Ge3Te4 (space group R-3m) by LDA → compression modulus 42 GPa